Crystal & Space group & Case & Theory & E_vac − EF [eV] \\
\hline
Ta4W3 & No. 8 & (010) surface, 8.0 Å thick layer & DFT (r2SCAN) & 3.99 \\